Calculated properties

ZrNiAl3 in #62 by r²SCAN → elastic stiffness C44 110 GPa, elastic stiffness C55 61.0 GPa, elastic stiffness C66 87.2 GPa
SrNi2(PO4)2 in #2 by r2SCAN+U → elastic stiffness C45 -1.2 GPa, elastic stiffness C46 0.5 GPa, elastic stiffness C56 7.2 GPa
Sr4Mg3Rh2 in #12 by r²SCAN → elastic stiffness C11 37.6 GPa, elastic stiffness C12 26.1 GPa, elastic stiffness C13 14.6 GPa, elastic stiffness C22 52.7 GPa, elastic stiffness C23 19.4 GPa, elastic stiffness C33 39.7 GPa
Mg2TiPt9 in #123 by r²SCAN → elastic stiffness C11 319 GPa, elastic stiffness C12 174 GPa, elastic stiffness C13 174 GPa, elastic stiffness C33 315 GPa, elastic stiffness C44 121 GPa, elastic stiffness C66 125 GPa
SrBiGaO5 in #15 by r²SCAN (remark: elastically unstable) → elastic stiffness C44 8.7 GPa, elastic stiffness C55 66.9 GPa, elastic stiffness C66 22.6 GPa, elastic stiffness C15 45.4 GPa, elastic stiffness C25 8.9 GPa, elastic stiffness C35 -9.4 GPa
Mg3Zr12Ti in P4/mmm by r²SCAN → elastic stiffness C11 121 GPa, elastic stiffness C12 68.8 GPa, elastic stiffness C13 63.0 GPa, elastic stiffness C33 122 GPa, elastic stiffness C44 50.3 GPa, elastic stiffness C66 57.6 GPa
La2YRhPd2Sn3 in #38 by r²SCAN → elastic stiffness C11 144 GPa, elastic stiffness C12 76.7 GPa, elastic stiffness C13 78.2 GPa, elastic stiffness C22 150 GPa, elastic stiffness C23 57.8 GPa, elastic stiffness C33 148 GPa
Ag5Ni2F12 in #12 by r2SCAN+U → elastic stiffness C46 1.7 GPa
CoRhZnGe in #216 by r²SCAN → elastic stiffness C11 245 GPa, elastic stiffness C12 154 GPa, elastic stiffness C44 79.6 GPa
Fe4Co8Al3Si in #166 by r²SCAN → elastic stiffness C11 402 GPa, elastic stiffness C12 132 GPa, elastic stiffness C13 103 GPa, elastic stiffness C33 431 GPa, elastic stiffness C44 107 GPa, elastic stiffness C14 39.0 GPa
MgSiS3 in #11 by r2SCAN+rVV10 → elastic stiffness C11 83.0 GPa, elastic stiffness C12 8.2 GPa, elastic stiffness C13 8.0 GPa, elastic stiffness C22 130 GPa, elastic stiffness C23 7.8 GPa, elastic stiffness C33 29.4 GPa
C4H8CuO6 in #2 by r2SCAN+rVV10 → elastic stiffness C11 34.4 GPa, elastic stiffness C12 14.1 GPa, elastic stiffness C13 15.3 GPa, elastic stiffness C22 48.2 GPa, elastic stiffness C23 12.8 GPa, elastic stiffness C33 29.3 GPa
BiV2O6 in #2 by r2SCAN+U → elastic stiffness C45 -0.3 GPa, elastic stiffness C46 7.6 GPa, elastic stiffness C56 -5.3 GPa
K3SiSe3 in C2/m by r2SCAN+rVV10 → elastic stiffness C46 -1.9 GPa
PrTmS3 in P21/m by r²SCAN → elastic stiffness C44 49.5 GPa, elastic stiffness C55 32.9 GPa, elastic stiffness C66 39.2 GPa, elastic stiffness C15 -5.5 GPa, elastic stiffness C25 -4.4 GPa, elastic stiffness C35 -0.7 GPa
La5Al2Sn5 in #12 by r²SCAN → elastic stiffness C46 -9.8 GPa
Zr8Mn in #139 by r²SCAN → elastic stiffness C11 143 GPa, elastic stiffness C12 43.6 GPa, elastic stiffness C13 75.6 GPa, elastic stiffness C33 105 GPa, elastic stiffness C44 52.4 GPa, elastic stiffness C66 12.2 GPa
Ca3Al2N4 in #19 by r²SCAN → elastic stiffness C44 73.6 GPa, elastic stiffness C55 94.7 GPa, elastic stiffness C66 67.2 GPa
C9H10Br3NO in #2 by r2SCAN+rVV10 → elastic stiffness C45 0.7 GPa, elastic stiffness C46 0.1 GPa, elastic stiffness C56 -2.0 GPa
GdNi12B6 in #166 by r²SCAN → elastic stiffness C11 356 GPa, elastic stiffness C12 148 GPa, elastic stiffness C13 138 GPa, elastic stiffness C33 353 GPa, elastic stiffness C44 112 GPa, elastic stiffness C14 -20.9 GPa
Na2SnSe3 in #14 by r2SCAN+rVV10 → elastic stiffness C44 10.2 GPa, elastic stiffness C55 11.6 GPa, elastic stiffness C66 5.1 GPa, elastic stiffness C15 2.4 GPa, elastic stiffness C25 -0.2 GPa, elastic stiffness C35 -3.4 GPa
CdV2(P2O7)2 in P-1 by r2SCAN+U → elastic stiffness C44 44.4 GPa, elastic stiffness C55 75.4 GPa, elastic stiffness C66 42.1 GPa, elastic stiffness C14 5.5 GPa, elastic stiffness C15 -34.8 GPa, elastic stiffness C16 8.8 GPa
Y3Zn4Si2 in #12 by r²SCAN → elastic stiffness C44 70.5 GPa, elastic stiffness C55 42.1 GPa, elastic stiffness C66 72.4 GPa, elastic stiffness C15 -18.4 GPa, elastic stiffness C25 2.9 GPa, elastic stiffness C35 -17.3 GPa
Sr2Mg5Ag5 in Pmmm by r²SCAN → elastic stiffness C11 83.7 GPa, elastic stiffness C12 34.1 GPa, elastic stiffness C13 40.8 GPa, elastic stiffness C22 66.4 GPa, elastic stiffness C23 28.3 GPa, elastic stiffness C33 69.8 GPa